Computed values

SevenNet-l3i5 (machine-learned potential) run on Mg1 O2 Zn1 (Imma) finished: E − E(R-3m ordering) = 0.210 meV per atom